vdW-DF-C09 predicts that WHfS$_{2}$Te$_{2}$ in P-6m2, #187 ((0001) plane strained biaxially by -1%) has a computed band gap of 0.00 eV.